{"compound": "Sr7Ag24BeF48", "space_group": "P1", "method": "r²SCAN", "crystal density [g/cc]": 5.55, "ΔE vs. competing phases [meV/atom]": 58, "atomization energy per atom [eV/atom]": 3.65}
{"compound": "La2MnNbO6", "space_group": "P2_1/c", "method": "r²SCAN", "crystal density [g/cc]": 6.52, "ΔE vs. competing phases [meV/atom]": 64, "atomization energy per atom [eV/atom]": 6.58}